(001)Si/SiO2 structure (model no. 3), Si atom (bonded to 1 H at 1.45 Å, 2 O at 1.64 to 1.65 Å and 1 Si at 2.30 Å; bonded to the added H; 0.5 Å into the amorphous SiO2 from the interface) at a regular Si-Si bond with added 2 H (charge 0; 0.6 Å into the Si from the interface) in a stack | r2SCAN ΔSCF on HSE06 geometries (remark: atoms' shifts narrowly missed their lab check; one small model of the interface; atoms move off their sites; a lower structure may be missing; the frozen core made Si's shifts 12% too large in test molecules) | core-level Si 2p binding-energy shift (relative to the same atom without the defect) 0.33 eV
gas-phase dissociation GeCl3(NMe2) → GeCl3 + NMe2 | PBE0-D3(BJ)//ωB97X-D3(BJ) (remark: not checked against measurements) | bond dissociation energy at 0 K 2.91 eV
CNC(CH3)NC on Co(0001) | rev-vdW-DF2 | net Bader charge on the adsorbate -0.90 e | work function change on adsorption (one adsorbate per 0.85 nm²) -0.48 eV | highest harmonic wavenumber of the adsorbate 3065 cm-1
H3PO4 + Si(OH)(OSiH3)2(NHSiH3) reaction leading to SiH3(NH2) + Si(OH)(OSiH3)2(OP(O)(OH)2) in an aqueous medium, pure water as a continuum only, non-dissociated solutes at 1 mol/L | LC-ωPBE-D3(BJ)/SMD//B3LYP-D4 (remark: checked against only a few measurements) | Gibbs energy of reaction at 25 °C -30.9 kJ/mol
breakdown of RuO(C6H6) already adsorbed on ruthenium (10-15) into RuO* and C6H6* | harmonic transition-state theory on rev-vdW-DF2 (remark: this method missed its lab check on barriers; a bond is so stretched that an adsorbate may be little more than its pieces) | log10 of the forward rate constant in s⁻¹ (200 °C) 9.7 | log10 of the forward rate constant in s⁻¹ (300 °C) 10.3 | log10 of the forward rate constant in s⁻¹ (400 °C) 10.8
polar Pca2₁ ZrO2 with cation-site Nb and anion-site N fractions of 3.12% and 1.56% respectively, zero stress, one Zr31NbO63N special quasirandom structure (SQS) | r2SCAN+rVV10 (remark: not checked against measurements) | lattice constant a 5.270 Å | lattice constant b 5.055 Å | lattice constant c 5.082 Å
Si(100)-(2×1) with two Cl per dimer, one on each dimer atom, reaction Cl* + PH2(tBu) → PH(tBu)* + HCl (PH2(tBu) = (tert-butyl)phosphine), 1.18 nm² of surface per supercell | HSE06-D3(BJ)//r2SCAN+rVV10 (remark: not checked against measurements) | reaction energy (from the separated reactants to the adsorbed products) 0.15 eV | reaction energy (from the separated reactants to the separated products) 0.38 eV | desorption energy of the gaseous product 0.24 eV
H_i in amorphous InGaZnO4 generated with a cooling rate of 270 K/ps, averaged over all O with 2 Ga and 2 Zn nearest neighbours | r2SCAN meta-GGA (remark: a learned potential made the glass; not checked against measurements) | energy relative to the average O site (charge +1) 0.33 eV
monoclinic Ga2O3, H interstitial paired with a native O interstitial, charge +1, at a 3-fold site of O, C1 symmetry, atom: the defect's H, with 1 O as neighbours | r2SCAN meta-GGA | single-atom (Einstein) wavenumber (stiffest axis, with all other atoms held) 2761 cm-1 | single-atom (Einstein) wavenumber (middle axis, with all other atoms held) 1260 cm-1 | single-atom (Einstein) wavenumber (softest axis, with all other atoms held) 908 cm-1
PtHg4 (Im-3m, No. 229), r2SCAN-relaxed structure | r2SCAN + spin-orbit coupling + Boltzmann transport with a constant mean free path (remark: not checked against measurements) | transverse orbital magnetoresistance Δρ/ρ (averaged over three axes, with field times mean free path at 100 T nm) 2.3 % | transverse orbital magnetoresistance Δρ/ρ (averaged over three axes, with field times mean free path at 1000 T nm) 130 % | longitudinal orbital magnetoresistance Δρ/ρ (averaged over three axes, with field times mean free path at 100 T nm) 1.0 % | longitudinal orbital magnetoresistance Δρ/ρ (averaged over three axes, with field times mean free path at 1000 T nm) 22 %
clean monoclinic ZrO2(-111) surface, O atom (in C5H7O2; bonded to C, and to Zr of the surface; one of 2 alike) of reacted acetylacetone (enol) (split into C5H7O2 (on Zr) and H (on O)), surface coverage 0.75 nm⁻² | HSE06 ΔSCF on r2SCAN+rVV10 geometries (remark: not checked against measurements; other products may be lower) | core-level O 1s binding-energy shift (relative to O bonded to C in gaseous Hacac) -0.66 eV
bare W(110) slab, reaction [C4H4S]* + Mo(CO)6 → [C4H4S]Mo(CO)5* + CO at a full inhibitor layer of thiophene (bound by thiophene → C4H4S*; 2.7 per nm²), lateral cell area 1.48 nm², under 10 Pa of gas | transition-state theory on optB88-vdW//r2SCAN+rVV10 (remark: not checked against measurements; from a constrained structure, not a true saddle; other bonds change too; the top may be a constrained point on the way into the layer; with estimated vibrations) | log10 of the reverse rate constant in s⁻¹ (250 °C) -9.1
a-SiO2 slab with 4.1 surface OH per nm², reaction O-H* + RuCpEt(CO)2 → O-RuEt(CO)2* + CpH (RuCpEt(CO)2 = dicarbonyl(cyclopentadienyl)(ethyl)ruthenium), 1.45 nm² of surface per supercell | HSE06-D3(BJ)//r2SCAN+rVV10 (remark: r2SCAN+rVV10 missed its lab check on barriers; one patch of a glass that a learned potential made; the adsorbed and transition states count from slightly different forms of the surface; the reference surface relaxed to a lower form; the slab has a lower form) | activation barrier (from the adsorbed state) 1.64 eV
reaction Al(CH3)2(Cp)* → Al(CH3)2* + (Cp)* on Al-terminated Al3Ti(110) | harmonic transition-state theory on rev-vdW-DF2 (remark: this method missed its lab check on barriers; a reactant or product has no intact minimum) | log10 of the backward rate constant in s⁻¹ (300 °C, per site at unit coverages) 4.4
the gas-phase reaction ScFCl2 → ScCl2 + F | ωB97M(2)//PBE0-D3(BJ) (remark: not checked against measurements) | bond dissociation enthalpy at 298 K 647.5 kJ/mol
CHCCHCC* on Al/Ir-terminated IrAl(110) | rev-vdW-DF2 | net Bader charge on the adsorbate -1.43 e | work function change on adsorption (one adsorbate per 1.02 nm²) -0.57 eV | highest harmonic wavenumber of the adsorbate 3041 cm-1